Relaxed structures from a DFT study of these cases:
- a 2-atom Ti cluster on β-Si3N4(10-10) with 4.5 NH2 and 4.5 NH per nm²
- a single Ti adatom on β-Si3N4(10-10) with 4.5 NH2 and 4.5 NH per nm²
- a 3-atom Ti cluster on β-Si3N4(10-10) with 4.5 NH2 and 4.5 NH per nm²
- a 4-atom Ti cluster on β-Si3N4(10-10) with 4.5 NH2 and 4.5 NH per nm²
- a 5-atom Ti cluster on β-Si3N4(10-10) with 4.5 NH2 and 4.5 NH per nm²
- a 6-atom Ti cluster on β-Si3N4(10-10) with 4.5 NH2 and 4.5 NH per nm²

They can include metastable forms and reference structures, such as a clean host or a free molecule. Learned potentials proposed many of the starting structures, and made any amorphous part.

A slab (H30N54Si36Ti5, net moment 2 μB), relaxed in r2SCAN+rVV10 with the first 48 atoms held:
125
Lattice="11.5584 0 0 -1.5723 11.451 0 0 0 27.6" pbc="T T F"
H 10.956 0.417 2
H 8.768 2.326 2
H 6.58 4.234 2
H 4.391 6.142 2
H 2.203 8.051 2
H 0.014 9.96 2
H 4.838 0.961 3.159
H 2.649 2.87 3.159
H 0.461 4.778 3.159
H 9.831 6.686 3.159
H 7.642 8.595 3.159
H 5.454 10.504 3.159
Si 10.872 0.317 3.477
Si 8.683 2.225 3.477
Si 6.495 4.134 3.477
Si 4.306 6.042 3.477
Si 2.118 7.951 3.477
Si -0.071 9.859 3.477
N 5.232 0.477 3.956
N 9.247 0.663 3.975
N 3.044 2.386 3.956
N 7.058 2.571 3.975
N 0.855 4.294 3.956
N 4.87 4.48 3.975
N 10.225 6.203 3.956
N 2.681 6.388 3.975
N 8.037 8.111 3.956
N 0.493 8.297 3.975
N 5.848 10.02 3.956
N 9.863 10.205 3.975
N 0.355 1.511 4.179
N 9.725 3.42 4.179
N 7.536 5.328 4.179
N 5.348 7.237 4.179
N 3.159 9.145 4.179
N 0.971 11.054 4.179
Si 1.998 1.186 4.629
Si -0.19 3.095 4.629
Si 9.18 5.004 4.629
Si 6.991 6.912 4.629
Si 4.803 8.82 4.629
Si 2.614 10.729 4.629
Si 6.138 1.516 4.997
Si 3.95 3.425 4.997
Si 1.761 5.333 4.997
Si -0.427 7.242 4.997
Si 8.943 9.15 4.997
Si 6.754 11.059 4.997
N 7.245 0.592 5.942
N 5.075 2.508 5.926
N 2.874 4.416 5.925
N 10.062 8.24 5.948
N 7.862 10.134 5.94
N 0.681 6.322 5.951
N 2.149 1.318 6.37
N -0.078 3.179 6.356
N 9.289 5.079 6.356
N 7.097 6.989 6.361
N 4.914 8.878 6.37
N 2.746 10.842 6.371
Si 3.251 0.39 7.333
Si 1.048 2.273 7.318
Si 10.405 4.158 7.306
Si 8.197 6.053 7.314
Si 6.01 7.928 7.344
Si 3.847 9.879 7.307
Si 5.235 2.666 7.626
Si 3.008 4.573 7.632
Si 7.378 0.71 7.662
Si 0.793 6.451 7.678
Si 10.163 8.353 7.679
Si 7.975 10.237 7.664
N 8.999 0.361 8.129
N 6.848 2.284 8.147
N 4.621 4.2 8.091
N 2.43 6.129 8.134
N 0.238 8.024 8.179
N 9.609 9.93 8.155
N 1.997 3.333 8.297
N -0.243 5.231 8.296
N 9.119 7.137 8.306
N 6.933 9.029 8.311
N 0.757 10.783 8.349
N 4.746 10.962 8.307
N 0.133 1.235 8.363
N 4.202 1.452 8.371
N 9.52 3.123 8.38
N 7.31 5.017 8.354
N 5.125 6.906 8.44
N 2.943 8.852 8.369
Si 10.049 1.542 8.828
Si 7.874 3.492 8.829
Si 3.509 7.271 8.837
Si 1.316 9.212 8.838
Si -0.876 11.111 8.842
H 4.793 0.839 8.938
H 9.54 6.659 9.093
H 7.334 8.558 9.114
H 5.121 10.507 9.131
H 1.601 3.57 9.218
Si 5.718 5.348 9.168
H -0.118 4.976 9.27
Ti 3.884 3.219 10.06
N 9.782 1.32 10.516
H 7.674 6.464 10.521
N -0.914 10.847 10.544
N 7.814 3.479 10.607
N 3.346 7.157 10.605
N 1.298 9.027 10.565
H 9.383 0.449 10.83
N 6.71 6.244 10.762
H 2.472 7.674 10.846
H 8.607 4.032 10.944
H 0.358 9.155 10.931
H 8.008 2.542 10.953
H 6.263 7.112 11.033
H 4.1 7.684 11.047
H 1.863 9.742 11.018
H 9.731 10.851 10.973
H 1.264 0.02 11.075
H 10.433 1.697 11.194
Ti 5.998 4.403 11.464
Ti 3.356 5.193 11.618
Ti 1.916 3.216 11.906
Ti 4.172 2.922 12.666

A slab (H30N54Si36Ti5, net moment 2 μB), relaxed in r2SCAN+rVV10 with the first 48 atoms held:
125
Lattice="11.5584 0 0 -1.5723 11.451 0 0 0 27.6" pbc="T T F"
H 10.956 0.417 2
H 8.768 2.326 2
H 6.58 4.234 2
H 4.391 6.142 2
H 2.203 8.051 2
H 0.014 9.96 2
H 4.838 0.961 3.159
H 2.649 2.87 3.159
H 0.461 4.778 3.159
H 9.831 6.686 3.159
H 7.642 8.595 3.159
H 5.454 10.504 3.159
Si 10.872 0.317 3.477
Si 8.683 2.225 3.477
Si 6.495 4.134 3.477
Si 4.306 6.042 3.477
Si 2.118 7.951 3.477
Si -0.071 9.859 3.477
N 5.232 0.477 3.956
N 9.247 0.663 3.975
N 3.044 2.386 3.956
N 7.058 2.571 3.975
N 0.855 4.294 3.956
N 4.87 4.48 3.975
N 10.225 6.203 3.956
N 2.681 6.388 3.975
N 8.037 8.111 3.956
N 0.493 8.297 3.975
N 5.848 10.02 3.956
N 9.863 10.205 3.975
N 0.355 1.511 4.179
N 9.725 3.42 4.179
N 7.536 5.328 4.179
N 5.348 7.237 4.179
N 3.159 9.145 4.179
N 0.971 11.054 4.179
Si 1.998 1.186 4.629
Si -0.19 3.095 4.629
Si 9.18 5.004 4.629
Si 6.991 6.912 4.629
Si 4.803 8.82 4.629
Si 2.614 10.729 4.629
Si 6.138 1.516 4.997
Si 3.95 3.425 4.997
Si 1.761 5.333 4.997
Si -0.427 7.242 4.997
Si 8.943 9.15 4.997
Si 6.754 11.059 4.997
N 7.253 0.599 5.943
N 5.062 2.501 5.94
N 2.883 4.405 5.916
N 0.685 6.328 5.919
N 10.05 8.224 5.952
N 7.864 10.136 5.952
N 2.129 1.299 6.367
N -0.031 3.244 6.374
N 9.305 5.112 6.367
N 7.064 6.977 6.367
N 4.901 8.888 6.358
N 2.731 10.816 6.359
Si 3.232 0.347 7.311
Si 1.067 2.297 7.329
Si 10.444 4.209 7.33
Si 8.206 6.078 7.31
Si 5.977 7.949 7.339
Si 3.815 9.85 7.319
Si 3.061 4.573 7.615
Si 0.847 6.519 7.615
Si 7.364 0.702 7.668
Si 5.197 2.626 7.657
Si 10.166 8.374 7.678
Si 7.977 10.262 7.679
N 2.469 6.123 8.018
N 6.822 2.282 8.142
N 4.681 4.206 8.117
N 0.242 8.056 8.142
N 8.998 0.392 8.167
N 9.612 9.944 8.167
N 4.139 1.431 8.301
N 1.996 3.382 8.336
N -0.175 5.287 8.349
N 9.143 7.136 8.291
N 6.923 9.049 8.282
N 4.739 10.947 8.304
N 0.15 1.244 8.359
N 9.521 3.157 8.362
N 7.33 5.046 8.398
N 2.914 8.831 8.365
N 0.763 10.773 8.383
N 5.107 6.95 8.458
Si 10.079 1.576 8.843
Si 7.881 3.465 8.819
Si 5.68 5.403 8.856
Si 1.331 9.19 8.852
Si -0.864 11.117 8.857
H 10.769 5.706 9.044
H 4.491 0.989 9.14
H 2.481 2.849 9.056
H 5.164 10.456 9.081
Si 3.472 7.309 9.192
H 8.913 7.17 9.274
H 6.988 8.828 9.266
Ti 1.689 5.278 9.929
N 10.038 1.322 10.548
N 7.668 3.274 10.534
N 5.618 5.258 10.626
N 1.298 9.09 10.637
H 4.113 9.379 10.582
N -0.912 10.871 10.566
N 4.109 8.372 10.707
H 7.291 2.395 10.857
H 6.289 4.521 10.902
H 0.325 9.159 10.944
H 9.728 11.099 10.935
H 9.136 1.244 10.988
H 1.728 9.94 11.007
H 1.319 0.004 11.072
H 10.631 1.938 11.095
H 8.416 3.576 11.145
H 5.958 6.113 11.065
H 4.955 8.102 11.194
Ti 2.4 7.347 11.527
Ti 3.656 5.012 11.644
Ti 1.203 5.174 12.485
Ti 3.148 5.847 13.858

A slab (H30N54Si36Ti5, net moment 2 μB), relaxed in r2SCAN+rVV10 with the first 48 atoms held:
125
Lattice="11.5584 0 0 -1.5723 11.451 0 0 0 27.6" pbc="T T F"
H 10.956 0.417 2
H 8.768 2.326 2
H 6.58 4.234 2
H 4.391 6.142 2
H 2.203 8.051 2
H 0.014 9.96 2
H 4.838 0.961 3.159
H 2.649 2.87 3.159
H 0.461 4.778 3.159
H 9.831 6.686 3.159
H 7.642 8.595 3.159
H 5.454 10.504 3.159
Si 10.872 0.317 3.477
Si 8.683 2.225 3.477
Si 6.495 4.134 3.477
Si 4.306 6.042 3.477
Si 2.118 7.951 3.477
Si -0.071 9.859 3.477
N 5.232 0.477 3.956
N 9.247 0.663 3.975
N 3.044 2.386 3.956
N 7.058 2.571 3.975
N 0.855 4.294 3.956
N 4.87 4.48 3.975
N 10.225 6.203 3.956
N 2.681 6.388 3.975
N 8.037 8.111 3.956
N 0.493 8.297 3.975
N 5.848 10.02 3.956
N 9.863 10.205 3.975
N 0.355 1.511 4.179
N 9.725 3.42 4.179
N 7.536 5.328 4.179
N 5.348 7.237 4.179
N 3.159 9.145 4.179
N 0.971 11.054 4.179
Si 1.998 1.186 4.629
Si -0.19 3.095 4.629
Si 9.18 5.004 4.629
Si 6.991 6.912 4.629
Si 4.803 8.82 4.629
Si 2.614 10.729 4.629
Si 6.138 1.516 4.997
Si 3.95 3.425 4.997
Si 1.761 5.333 4.997
Si -0.427 7.242 4.997
Si 8.943 9.15 4.997
Si 6.754 11.059 4.997
N 7.246 0.593 5.938
N 5.063 2.511 5.941
N 2.905 4.434 5.938
N 0.681 6.314 5.949
N 7.872 10.149 5.944
N 10.047 8.226 5.95
N 9.274 5.075 6.349
N 2.12 1.282 6.364
N -0.07 3.206 6.358
N 7.084 6.986 6.359
N 4.906 8.892 6.366
N 2.732 10.798 6.368
Si 3.213 0.315 7.295
Si 1.016 2.266 7.303
Si 10.39 4.166 7.31
Si 8.188 6.043 7.301
Si 6.004 7.958 7.329
Si 3.82 9.839 7.34
Si 5.213 2.619 7.649
Si 7.365 0.687 7.66
Si 2.994 4.577 7.666
Si 0.811 6.428 7.686
Si 10.153 8.33 7.681
Si 7.973 10.253 7.673
N 6.81 2.254 8.122
N 8.988 0.375 8.152
N 4.63 4.152 8.245
N 2.388 6.054 8.206
N 0.223 8.003 8.157
N 9.598 9.908 8.174
N 0.111 1.211 8.322
N 4.144 1.403 8.336
N 2.06 3.231 8.321
N 7.279 4.98 8.315
N -0.254 5.211 8.293
N 9.088 7.125 8.303
N 6.931 9.046 8.312
N 0.734 10.744 8.341
N 4.741 10.945 8.309
N 9.492 3.121 8.36
N 5.137 6.958 8.434
N 2.939 8.851 8.447
H 2.741 2.466 8.492
Si 10.055 1.55 8.843
Si 7.859 3.433 8.812
Si 1.309 9.159 8.831
Si -0.891 11.102 8.819
Si 5.682 5.421 8.921
H 4.684 0.824 8.982
H 7.415 8.522 9.034
H 5.164 10.465 9.095
H 9.36 6.757 9.207
H -0.403 5.182 9.299
Si 3.686 7.481 9.396
Ti 3.597 3.311 10.193
Ti 2.234 5.546 10.312
N 10.022 1.3 10.548
N 7.728 3.157 10.504
N -0.927 10.951 10.548
H 5.592 8.631 10.563
N 1.087 9.122 10.584
N 6.072 5.562 10.671
N 4.585 8.564 10.683
H 4.237 9.518 10.753
H 0.201 9.634 10.8
H 9.101 1.425 10.947
H 6.852 2.858 10.923
H 6.866 4.959 10.887
H 6.338 6.523 10.881
H 9.692 11.1 10.906
H 1.236 0.184 11.015
H 10.68 1.864 11.076
H 1.825 9.628 11.084
H 8.392 3.509 11.179
Ti 1.124 7.295 11.654
Ti 4.33 5.02 11.783
Ti 3.547 7.23 12.016

A slab (H30N54Si36Ti5, net moment 2 μB), relaxed in r2SCAN+rVV10 with the first 48 atoms held:
125
Lattice="11.5584 0 0 -1.5723 11.451 0 0 0 27.6" pbc="T T F"
H 10.956 0.417 2
H 8.768 2.326 2
H 6.58 4.234 2
H 4.391 6.142 2
H 2.203 8.051 2
H 0.014 9.96 2
H 4.838 0.961 3.159
H 2.649 2.87 3.159
H 0.461 4.778 3.159
H 9.831 6.686 3.159
H 7.642 8.595 3.159
H 5.454 10.504 3.159
Si 10.872 0.317 3.477
Si 8.683 2.225 3.477
Si 6.495 4.134 3.477
Si 4.306 6.042 3.477
Si 2.118 7.951 3.477
Si -0.071 9.859 3.477
N 5.232 0.477 3.956
N 9.247 0.663 3.975
N 3.044 2.386 3.956
N 7.058 2.571 3.975
N 0.855 4.294 3.956
N 4.87 4.48 3.975
N 10.225 6.203 3.956
N 2.681 6.388 3.975
N 8.037 8.111 3.956
N 0.493 8.297 3.975
N 5.848 10.02 3.956
N 9.863 10.205 3.975
N 0.355 1.511 4.179
N 9.725 3.42 4.179
N 7.536 5.328 4.179
N 5.348 7.237 4.179
N 3.159 9.145 4.179
N 0.971 11.054 4.179
Si 1.998 1.186 4.629
Si -0.19 3.095 4.629
Si 9.18 5.004 4.629
Si 6.991 6.912 4.629
Si 4.803 8.82 4.629
Si 2.614 10.729 4.629
Si 6.138 1.516 4.997
Si 3.95 3.425 4.997
Si 1.761 5.333 4.997
Si -0.427 7.242 4.997
Si 8.943 9.15 4.997
Si 6.754 11.059 4.997
N 7.247 0.592 5.938
N 5.068 2.508 5.929
N 2.882 4.42 5.934
N 7.866 10.14 5.949
N 0.685 6.32 5.952
N 10.06 8.233 5.954
N 2.141 1.317 6.371
N -0.079 3.188 6.361
N 9.287 5.086 6.353
N 7.093 6.989 6.351
N 4.914 8.889 6.362
N 2.743 10.837 6.365
Si 3.236 0.367 7.319
Si 1.04 2.27 7.32
Si 10.404 4.173 7.312
Si 8.201 6.063 7.31
Si 6.022 7.945 7.328
Si 3.852 9.886 7.304
Si 5.22 2.651 7.633
Si 3.008 4.578 7.645
Si 7.379 0.718 7.656
Si 0.801 6.459 7.679
Si 10.168 8.359 7.687
Si 7.983 10.253 7.678
N 8.998 0.385 8.144
N 6.837 2.295 8.11
N 4.614 4.178 8.142
N 2.445 6.137 8.136
N 0.249 8.028 8.18
N 9.616 9.939 8.169
N 1.997 3.327 8.318
N -0.21 5.219 8.288
N 9.123 7.143 8.279
N 6.919 9.056 8.299
N 0.757 10.774 8.348
N 4.738 10.981 8.306
N 0.135 1.239 8.374
N 4.181 1.429 8.353
N 9.513 3.143 8.395
N 7.313 5.039 8.365
N 5.142 6.922 8.415
N 2.953 8.86 8.37
Si 10.059 1.556 8.848
Si 7.867 3.491 8.816
Si 3.526 7.288 8.837
Si 1.324 9.21 8.849
H 4.777 0.816 8.918
Si -0.866 11.113 8.868
H 1.475 3.672 9.137
Si 5.677 5.337 9.104
H 5.098 10.535 9.141
H 7.135 8.713 9.226
H -0.349 5.179 9.29
H 9.091 6.985 9.277
Ti 3.568 2.962 10.045
N 9.961 1.252 10.538
N 7.66 3.304 10.554
N 3.401 7.134 10.594
N 1.319 9.018 10.571
N -0.877 10.855 10.567
H 7.146 2.464 10.832
H 2.558 7.66 10.89
H 0.383 9.144 10.95
H 9.067 1.063 10.963
H 4.217 7.557 11.038
H 1.895 9.72 11.029
H 9.773 11.034 10.977
H 8.508 3.364 11.109
H -0.194 11.431 11.061
H 10.563 1.766 11.171
Ti 6.043 4.551 11.527
Ti 3.453 5.096 11.477
Ti 1.921 3.179 12.013
Ti 4.264 2.884 12.594
N 7.03 5.84 12.618
H 8.046 5.857 12.619
H 6.724 6.467 13.352

A slab (H30N54Si36Ti5, net moment 2 μB), relaxed in r2SCAN+rVV10 with the first 48 atoms held:
125
Lattice="11.5584 0 0 -1.5723 11.451 0 0 0 27.6" pbc="T T F"
H 10.956 0.417 2
H 8.768 2.326 2
H 6.58 4.234 2
H 4.391 6.142 2
H 2.203 8.051 2
H 0.014 9.96 2
H 4.838 0.961 3.159
H 2.649 2.87 3.159
H 0.461 4.778 3.159
H 9.831 6.686 3.159
H 7.642 8.595 3.159
H 5.454 10.504 3.159
Si 10.872 0.317 3.477
Si 8.683 2.225 3.477
Si 6.495 4.134 3.477
Si 4.306 6.042 3.477
Si 2.118 7.951 3.477
Si -0.071 9.859 3.477
N 5.232 0.477 3.956
N 9.247 0.663 3.975
N 3.044 2.386 3.956
N 7.058 2.571 3.975
N 0.855 4.294 3.956
N 4.87 4.48 3.975
N 10.225 6.203 3.956
N 2.681 6.388 3.975
N 8.037 8.111 3.956
N 0.493 8.297 3.975
N 5.848 10.02 3.956
N 9.863 10.205 3.975
N 0.355 1.511 4.179
N 9.725 3.42 4.179
N 7.536 5.328 4.179
N 5.348 7.237 4.179
N 3.159 9.145 4.179
N 0.971 11.054 4.179
Si 1.998 1.186 4.629
Si -0.19 3.095 4.629
Si 9.18 5.004 4.629
Si 6.991 6.912 4.629
Si 4.803 8.82 4.629
Si 2.614 10.729 4.629
Si 6.138 1.516 4.997
Si 3.95 3.425 4.997
Si 1.761 5.333 4.997
Si -0.427 7.242 4.997
Si 8.943 9.15 4.997
Si 6.754 11.059 4.997
N 7.252 0.591 5.949
N 5.059 2.497 5.948
N 0.691 6.316 5.938
N 10.073 8.252 5.935
N 7.869 10.142 5.945
N 2.873 4.406 5.95
N 2.089 1.267 6.354
N -0.088 3.183 6.36
N 9.301 5.112 6.357
N 7.108 7.031 6.365
N 4.916 8.924 6.367
N 2.707 10.814 6.356
Si 3.205 0.343 7.304
Si 1.026 2.253 7.307
Si 10.393 4.173 7.302
Si 8.237 6.104 7.329
Si 6.032 7.987 7.318
Si 3.824 9.892 7.309
Si 7.365 0.726 7.674
Si 5.176 2.622 7.673
Si 3 4.531 7.675
Si 0.832 6.454 7.654
Si 10.166 8.337 7.679
Si 7.989 10.289 7.661
N 2.459 6.11 8.142
N 0.271 8.018 8.097
N 9.605 9.937 8.148
N 8.998 0.396 8.162
N 6.802 2.282 8.159
N 4.623 4.187 8.174
N 4.137 1.401 8.281
N 1.928 3.339 8.285
N 7.291 5.033 8.322
N -0.241 5.249 8.328
N 9.151 7.139 8.306
N 4.781 10.93 8.299
N 0.13 1.233 8.385
N 9.49 3.145 8.359
N 5.116 6.966 8.382
N 2.928 8.878 8.385
N 6.96 9.056 8.372
N 0.737 10.778 8.38
Si 7.855 3.48 8.847
Si 5.68 5.388 8.848
Si 10.056 1.583 8.864
Si 3.477 7.313 8.857
Si 1.281 9.196 8.884
Si -0.886 11.106 8.854
H 0.265 4.721 9.043
H 6.278 9.539 8.961
H 4.407 11.095 9.224
H 3.939 1.394 9.27
H 1.959 3.149 9.278
Ti 10.308 6.479 10.051
Ti 8.352 8.085 10.071
N 7.734 3.207 10.531
N 10.04 1.367 10.575
N 5.442 5.301 10.556
N 3.284 7.18 10.611
N 1.101 9.026 10.558
N -0.99 10.924 10.605
H 8.475 6.262 10.743
H 6.89 2.812 10.913
H 3.885 6.389 10.895
H 9.706 11.396 10.915
H 9.107 1.414 10.965
H 5.376 4.377 10.955
H 10.576 2.085 11.058
H 6.113 5.843 11.104
H 3.704 7.998 11.057
H 1.657 9.706 11.083
H -0.211 11.405 11.054
H 8.155 3.877 11.168
Ti -0.924 8.78 11.313
Ti 1.13 7.084 11.377
H -0.718 6.972 11.964
Ti 8.958 7.074 12.374

A slab (H30N54Si36Ti5, net moment 2 μB), relaxed in r2SCAN+rVV10 with the first 48 atoms held:
125
Lattice="11.5584 0 0 -1.5723 11.451 0 0 0 27.6" pbc="T T F"
H 10.956 0.417 2
H 8.768 2.326 2
H 6.58 4.234 2
H 4.391 6.142 2
H 2.203 8.051 2
H 0.014 9.96 2
H 4.838 0.961 3.159
H 2.649 2.87 3.159
H 0.461 4.778 3.159
H 9.831 6.686 3.159
H 7.642 8.595 3.159
H 5.454 10.504 3.159
Si 10.872 0.317 3.477
Si 8.683 2.225 3.477
Si 6.495 4.134 3.477
Si 4.306 6.042 3.477
Si 2.118 7.951 3.477
Si -0.071 9.859 3.477
N 5.232 0.477 3.956
N 9.247 0.663 3.975
N 3.044 2.386 3.956
N 7.058 2.571 3.975
N 0.855 4.294 3.956
N 4.87 4.48 3.975
N 10.225 6.203 3.956
N 2.681 6.388 3.975
N 8.037 8.111 3.956
N 0.493 8.297 3.975
N 5.848 10.02 3.956
N 9.863 10.205 3.975
N 0.355 1.511 4.179
N 9.725 3.42 4.179
N 7.536 5.328 4.179
N 5.348 7.237 4.179
N 3.159 9.145 4.179
N 0.971 11.054 4.179
Si 1.998 1.186 4.629
Si -0.19 3.095 4.629
Si 9.18 5.004 4.629
Si 6.991 6.912 4.629
Si 4.803 8.82 4.629
Si 2.614 10.729 4.629
Si 6.138 1.516 4.997
Si 3.95 3.425 4.997
Si 1.761 5.333 4.997
Si -0.427 7.242 4.997
Si 8.943 9.15 4.997
Si 6.754 11.059 4.997
N 5.068 2.514 5.949
N 2.875 4.417 5.947
N 0.683 6.317 5.937
N 10.067 8.232 5.91
N 7.859 10.137 5.927
N 7.247 0.595 5.953
N 2.104 1.257 6.362
N -0.075 3.157 6.368
N 9.319 5.123 6.369
N 7.147 7.054 6.374
N 4.913 8.907 6.365
N 2.714 10.796 6.359
Si 3.202 0.322 7.322
Si 1.025 2.209 7.343
Si 10.422 4.162 7.306
Si 8.257 6.127 7.332
Si 6.053 8.01 7.329
Si 3.832 9.885 7.315
Si 10.246 8.406 7.599
Si 8.009 10.314 7.631
Si 7.363 0.737 7.677
Si 5.175 2.638 7.679
Si 2.993 4.526 7.675
Si 0.822 6.441 7.654
N 9.636 9.95 8.037
N 8.998 0.414 8.147
N 2.442 6.108 8.145
N 0.296 8.021 8.102
N 6.809 2.307 8.178
N 4.631 4.221 8.16
N 4.13 1.42 8.291
N 1.942 3.32 8.307
N -0.237 5.246 8.308
N 7.011 9.065 8.328
N 4.764 10.957 8.289
N 0.139 1.192 8.435
N 9.518 3.135 8.368
N 7.341 5.067 8.351
N 5.142 6.976 8.384
N 9.215 7.197 8.352
N 2.957 8.868 8.427
N 0.758 10.744 8.385
Si 10.088 1.558 8.844
Si 7.893 3.493 8.837
Si 5.712 5.396 8.855
H 9.795 6.593 8.939
Si 3.503 7.277 8.851
Si 1.297 9.206 8.851
H 0.152 4.779 9.118
H 4.432 1.033 9.174
H 2.28 2.889 9.159
H 6.547 9.329 9.196
Si -0.838 11.096 9.189
H 4.725 10.822 9.29
Ti 9.019 9.036 9.961
H 2.66 0.638 10.525
N 3.406 6.968 10.543
N 9.95 1.457 10.612
N 7.862 3.293 10.562
N 5.697 5.142 10.56
N 1.142 9.034 10.618
N 1.674 0.469 10.692
H 9.073 1.954 10.871
H 6.924 3.446 10.925
H 0.645 8.171 10.857
H 8.451 3.978 11.029
H 4.789 5.349 10.961
H 6.387 5.707 11.048
H 2.526 6.713 10.961
H 1.273 1.301 11.109
H 10.696 1.985 11.063
H 2.034 9.034 11.108
H 3.986 7.482 11.192
Ti -0.634 10.115 11.554
Ti 8.425 10.955 11.64
Ti 8.967 8.551 12.49
Ti 9.338 10.584 13.889

A slab (H30N54Si36Ti5, net moment 2 μB), relaxed in r2SCAN+rVV10 with the first 48 atoms held:
125
Lattice="11.5584 0 0 -1.5723 11.451 0 0 0 27.6" pbc="T T F"
H 10.956 0.417 2
H 8.768 2.326 2
H 6.58 4.234 2
H 4.391 6.142 2
H 2.203 8.051 2
H 0.014 9.96 2
H 4.838 0.961 3.159
H 2.649 2.87 3.159
H 0.461 4.778 3.159
H 9.831 6.686 3.159
H 7.642 8.595 3.159
H 5.454 10.504 3.159
Si 10.872 0.317 3.477
Si 8.683 2.225 3.477
Si 6.495 4.134 3.477
Si 4.306 6.042 3.477
Si 2.118 7.951 3.477
Si -0.071 9.859 3.477
N 5.232 0.477 3.956
N 9.247 0.663 3.975
N 3.044 2.386 3.956
N 7.058 2.571 3.975
N 0.855 4.294 3.956
N 4.87 4.48 3.975
N 10.225 6.203 3.956
N 2.681 6.388 3.975
N 8.037 8.111 3.956
N 0.493 8.297 3.975
N 5.848 10.02 3.956
N 9.863 10.205 3.975
N 0.355 1.511 4.179
N 9.725 3.42 4.179
N 7.536 5.328 4.179
N 5.348 7.237 4.179
N 3.159 9.145 4.179
N 0.971 11.054 4.179
Si 1.998 1.186 4.629
Si -0.19 3.095 4.629
Si 9.18 5.004 4.629
Si 6.991 6.912 4.629
Si 4.803 8.82 4.629
Si 2.614 10.729 4.629
Si 6.138 1.516 4.997
Si 3.95 3.425 4.997
Si 1.761 5.333 4.997
Si -0.427 7.242 4.997
Si 8.943 9.15 4.997
Si 6.754 11.059 4.997
N 7.256 0.599 5.943
N 5.068 2.513 5.938
N 2.87 4.418 5.944
N 0.687 6.323 5.947
N 10.052 8.226 5.941
N 7.87 10.133 5.939
N 2.118 1.282 6.361
N -0.081 3.174 6.365
N 9.289 5.08 6.369
N 7.105 6.993 6.358
N 4.917 8.909 6.356
N 2.741 10.835 6.362
Si 3.247 0.382 7.312
Si 1.06 2.279 7.323
Si 10.43 4.181 7.324
Si 8.235 6.092 7.318
Si 6.05 7.994 7.307
Si 3.855 9.906 7.297
Si 7.402 0.759 7.667
Si 5.204 2.664 7.668
Si 3.003 4.559 7.669
Si 0.822 6.466 7.675
Si 10.195 8.367 7.66
Si 8.012 10.27 7.657
N 9.046 0.406 8.104
N 6.872 2.358 8.074
N 4.654 4.251 8.089
N 0.273 8.05 8.117
N 9.648 9.946 8.135
N 2.459 6.142 8.167
N 4.224 1.404 8.32
N 1.999 3.326 8.292
N -0.209 5.248 8.299
N 9.153 7.165 8.278
N 6.955 9.078 8.272
N 4.803 10.959 8.33
N 0.161 1.245 8.397
N 9.538 3.156 8.43
N 7.335 5.083 8.426
N 5.147 6.981 8.381
N 2.956 8.898 8.378
N 0.776 10.798 8.381
Si 10.078 1.573 8.842
Si 5.687 5.402 8.831
Si -0.857 11.117 8.841
H 4.881 0.728 8.863
Si 7.893 3.502 8.852
Si 3.517 7.33 8.857
Si 1.318 9.216 8.863
H 5.44 10.369 8.905
H 0.046 4.885 9.208
H 2.189 3.05 9.261
H 9.194 6.96 9.265
H 6.919 8.968 9.285
N 1.162 8.865 10.535
Ti 4.213 1.169 10.644
N 9.908 1.304 10.586
N 7.841 3.439 10.627
N 5.443 5.216 10.574
N 3.524 7.161 10.583
N -1.085 10.957 10.554
Ti 4.245 11.096 10.625
H 10.652 0.588 10.785
H 4.592 5.823 10.759
H 0.274 8.52 10.867
H 10.169 10.058 10.899
H 8.769 3.324 11.018
H 7.473 4.298 11.021
H 2.602 7.298 10.985
H 4.139 7.853 11.02
H 10.213 2.102 11.143
H 6.162 5.694 11.123
H 1.569 9.535 11.186
H -0.362 11.334 11.161
Ti 8.152 0.173 11.471
Ti 6.535 1.943 11.643
Ti 4.607 3.423 11.605
